Crystal; System; Functional; Remark; Energy of the most energetic F recoil in the target [eV]
F-bearing amorphous Al2O3, rearranged; one impact of a neutral 5 eV H atom, normal incidence, aim point 0.1 Å from the highest-lying Al, line–atom distances 0.84 Å (F, 1.3 Å above top) and 0.10 Å (Al, at top), 0 K slab; r²SCAN molecular dynamics; "one trajectory, not a mean; a learned potential made the glass"; 0.25